Computed values

The (33-1) surface of Cd11V(CN2)12 (C2/m) was studied in r²SCAN, where its ionization potential equals 3.57 eV.
The (10-2) surface of (N3S4)(NO3) (P21/c) was studied in r²SCAN+rVV10, where its ionization potential equals 5.90 eV.
Within r²SCAN, the Nb2TaO7F(1 0 0) surface (Cmmm) is found to have an ionization potential of 7.48 eV.
The (101) surface of BaLaCuTe3 (Pnma) was studied in r²SCAN+rVV10, where its ionization potential equals 4.81 eV.
the ZrSrSi2O7(1 0 0) surface (P2_1/c) was studied in r²SCAN, where its ionization potential equals 6.77 eV.
Within r²SCAN+rVV10, the ilmenite-type sodium metaniobate(0001) surface is found to have an ionization potential of 5.58 eV.
the alpha'-distrontium silicate(0 0 1) surface was studied in r²SCAN, where its ionization potential equals 4.47 eV.
Within r²SCAN, the (20-1) surface of monoclinic Y2O3 (C2/m) is found to have an ionization potential of 6.43 eV.